diffusion of the pair of substitutional S and a vacancy on Ru sites along the coincidence interface of RuAl(110) with Si-terminated 3C-SiC(111) (matched at 13:20 surface cells, rotated by 16.1°, SiC strained by 0.8% and -1.3%) was studied in PBEsol (remark: the same calculation in r2SCAN missed its lab check; an idealized interface; the defect's lowest form includes an antisite, and might come apart), where its energy change on moving the defect from bulk RuAl to the boundary (negative if energetically favourable) equals -1.22 eV. diffusion of the interstitial C along the coincidence interface of RuAl(110) with Ti-terminated TiN(111) (matched at 13:21 surface cells, rotated by 11.3°, TiN strained by 1.7% and -1.2%) was studied in PBEsol (remark: the same calculation in r2SCAN missed its lab check; an idealized interface), where its energy change on moving the defect from bulk RuAl to the boundary (negative if energetically favourable) equals -1.73 eV. diffusion of the interstitial O along the Σ7 (321)[-111] symmetric tilt grain boundary in CsCl-type RuAl was studied in RPBE (remark: not checked against measurements), where its energy change on moving the defect from bulk RuAl to the boundary (negative if energetically favourable) equals -1.04 eV.